Compound & Symmetry & Method & Remark & Energy relative to the composition-weighted average of BaAl$_2$O$_4$ and BaGa$_2$O$_4$ in their C2 forms [meV atom⁻¹] \\
\hline
AlBaGaO$_4$ & P1, no. 1 & HSE06 & doubtful: the cell and its end members may not have kept one structure & 4.596 \\
Al$_3$Ba$_2$GaO$_8$ & P1, no. 1 & rev-vdW-DF2 & doubtful: it includes the strain energy of another functional's geometry & 4.280 \\